First-principles data

gaseous Al(hfac), name: (hexafluoroacetylacetonato)aluminium by ωB97M-V without VV10//ωB97X-D3(BJ) => permanent electric dipole moment 1.62 D
cleavage of hydrogen from surface-bound CNH2, with CNH and H both staying adsorbed, on TaSi2(10-12) terminated by silicon by optB88-vdW//rev-vdW-DF2 (remark: not checked against measurements; the surface itself rearranges) => ΔE_r (each adsorbed species calculated separately) -0.22 eV
amorphous In-Ga oxide (In:Ga = 1:2), O atom (bonded to 3 Ga; 3.87 Å from the defect) at interstitial H (charge -1; as H on metal; nearest metals Ga at 1.5 Å, Ga at 2.1 Å, In at 2.8 Å, Ga at 2.8 Å and In at 2.9 Å) by HSE06 on r2SCAN geometries (remark: such values missed their lab check; a learned potential made the glass; usually not the lowest form at this charge) => ¹⁷O QCC (C_Q) 5.79 MHz
a proton bound to O at the 180° domain wall on (100) in polar orthorhombic (Pca21) ZrO2, with the tetragonal pattern reversed and the polar layers in register, charge +1, defect at (0.25, 0.75, 0.25) of the non-polar parent's cell, 3-fold O site, one defect per 51 Å² of wall, wall moving with oxygen crossing the cation plane by r2SCAN on r2SCAN+rVV10 geometries (remark: not checked against measurements; uncorrected for its images' field, which can attract the wall) => ΔE‡ of the domain-wall step through the defect, easier direction 0.000 eV, barrier to the wall stepping through the defect in the less favourable direction 0.174 eV, overall energy barrier for the domain wall to pass the defect, easier direction 0.397 eV, overall energy barrier for the domain wall to pass the defect, harder direction 0.401 eV